We ran TM on LuScAg4O8 [I-4] (remark: doubtful: it includes the strain energy of another functional's geometry) and found that its mixing enthalpy with respect to I41/a ScAg2O4 and I41/a LuAg2O4 is 1.454 meV/atom.